Within LAK on r2SCAN geometries, an O atom (bonded to 2 In and 2 Zn; 3.95 Å from the defect) at interstitial H (charge -1; as H on metal; nearest metals Zn at 1.6 Å, In at 2.0 Å, In at 2.7 Å, Zn at 2.7 Å and Zn at 2.8 Å) in a-InZnO (In:Zn = 1:1) (remark: such values missed their lab check; a learned potential made the glass; usually not the lowest form at this charge; includes a lasting rearrangement of the glass) is found to have a ¹⁷O quadrupolar coupling constant C_Q of 2.45 MHz.

An O atom (bonded to 4 Zn; 3.83 Å from the defect) at an O vacancy holding one H (charge -1; as H on metal; the missing O was bonded to 3 Ga; nearest metals Ga at 1.5 Å, Ga at 1.9 Å, Ga at 2.0 Å, Zn at 2.5 Å and Zn at 3.4 Å) in amorphous Ga-Zn oxide (Ga:Zn = 1:2) was studied in LAK on r2SCAN geometries (remark: such values missed their lab check; a learned potential made the glass; it may ionize in a larger cell; metals trap two of the electrons, and in HSE06 such forms are almost never as stable as charge +1), where its ¹⁷O quadrupolar coupling constant C_Q equals -0.70 MHz.